Simulation summary

SrCdAsH (P3m1, trigonal) by r²SCAN → density 5.35 g cm⁻³, energy relative to competing phases 32 meV per atom, E_coh per atom 2.75 eV atom⁻¹
CaIrO3 (Cmcm) by r²SCAN+rVV10 → density 8.33 g cm⁻³, energy relative to competing phases -10 meV per atom, E_coh per atom 5.62 eV atom⁻¹, electronic DOS g(EF) 0.24 per eV per atom
Pb2Bi2O5 (C2/m, monoclinic) by r²SCAN+rVV10 → density 9.24 g cm⁻³, energy relative to competing phases 41 meV per atom, E_coh per atom 4.11 eV atom⁻¹ [experiment: Pb2Bi2O5 (phase not stated): density = 9 g/cm³]
LaThTaO6 (P321, trigonal) by r²SCAN → density 8.06 g cm⁻³, E_coh per atom 7.54 eV atom⁻¹